Computed values

Q: What does PBEsol give for La6IrRhO14 in C2/m (remark: doubtful)?
A: The ΔH_mix relative to La3IrO7 (Cmcm) and La3RhO7 (Cmcm) is -8.433 meV atom⁻¹, the Hill-averaged Poisson ratio is 0.293, the polycrystalline longitudinal sound velocity is 5.237 km s⁻¹, the aggregate shear-wave velocity VS is 2.833 km s⁻¹ and the elastic-constant Debye temperature TD is 389.5 K.